Calculated properties

* HfZr2Ni2Pd2As4 (Pm): DFT (r2SCAN) states at the Fermi level 0.11 per eV per atom